Computed values

rhombohedral cesium germanium trichloride (R3m)
functional: PBEsol
single-crystal elastic constant C33: 22.03 GPa
single-crystal elastic constant C44: 13.40 GPa
Poisson's ratio νH in the Hill approximation: 0.194
longitudinal wave velocity of the polycrystalline aggregate: 2.790 km/s
transverse elastic wave velocity in the polycrystal: 1.719 km/s
θD^el: 182.8 K

tetragonal InBa2SbO6 (P4/mmm)
functional: r²SCAN
single-crystal elastic constant C33: 224.8 GPa
single-crystal elastic constant C44: 76.82 GPa
Poisson's ratio νH in the Hill approximation: 0.246
longitudinal wave velocity of the polycrystalline aggregate: 6.027 km/s
transverse elastic wave velocity in the polycrystal: 3.499 km/s
θD^el: 474.3 K